We ran PBEsol on HSE06 geometries on Mg on B's site next to O on N's site in h-BN [P63/mmc] (at the measured lattice, charge +1, spin 1/2, about Cs symmetry) and found that its total spin-up minus spin-down population of the B atoms is 0.05 electrons, its total spin-up minus spin-down population of the Mg atoms is 0.00 electrons, its total spin-up minus spin-down population of the N atoms is 0.94 electrons and its total spin-up minus spin-down population of the O atoms is 0.00 electrons.

We ran PBEsol on HSE06 geometries on B on C's site next to P on Si's site in 3C-SiC [F-43m] (3C polytype, charge +1, spin 1/2, about Cs symmetry) (remark: probably depends on the cell's size) and found that its total spin-up minus spin-down population of the B atoms is 0.21 electrons, its total spin-up minus spin-down population of the C atoms is 0.61 electrons, its total spin-up minus spin-down population of the P atoms is 0.01 electrons and its total spin-up minus spin-down population of the Si atoms is 0.17 electrons.

When a B_Mg-Ti_Mg pair in MgO (defect charge 0, electron spin 3/2, point symmetry ~C1) is calculated with r2SCAN on HSE06 geometries (remark: a state with opposed spins is lower; the ground state is unsure), the total spin-up minus spin-down population of the B atoms is 0.67 electrons, the total spin-up minus spin-down population of the Mg atoms is 0.13 electrons, the total spin-up minus spin-down population of the O atoms is 0.55 electrons and the total spin-up minus spin-down population of the Ti atoms is 1.66 electrons.